Simulation summary

Compound & System & Method & Remark & Δ$_r$E for separately adsorbed species [eV] \\
\hline
Ir(cyclohexa-1,3-diene)_ads + O_ads → Ir_ads + cyclo[CH(O)CHCH$_2$CH$_2$CHCH]_ads on the (100) facet of iridium & chd: 1,3-cyclohexadiene & optB88-vdW//rev-vdW-DF2 & this method puts whole depositions too far uphill & 0.34 \\